Computed values

- H-passivated Si(100)-2×1 surface made up of H–Si–Si–H dimers, band of the skeletal bend at Si bonded to C, two O and Si (mixed with the skeletal bend at CH2 bonded to two C; the lower in wavenumber of 2 such; one mode per cell) at the reacting site after the step Si-H* + Si(nPr)(OMe)3 → Si-Si(nPr)(OMe)2* + MeOH, cell covering 1.2 square nanometres: GGA-PBEsol (remark: not checked against measurements; the product may have lower forms; less sure, as it couples to atoms that were held; rough, from few k-points) in-plane infrared intensity I$_x$ + I$_y$ per cell 2.1 km/mol
- (101)-oriented alpha-cristobalite SiO$_2$ with 4.9 Q3 Si-OH surface sites per nm², band of the antisymmetric C-H stretch of CH3 bonded to N (the 2nd highest in wavenumber of 3 such; one mode per cell) at the reacting site after the step O-H* + Mo(NtBu)2(NMe2)2 → O-Mo(NtBu)2(NMe2)* + HNMe2, cell covering 1.6 square nanometres: GGA-PBEsol (remark: not checked against measurements; the product may have lower forms) IR intensity per cell with the field normal to the surface 0.9 km/mol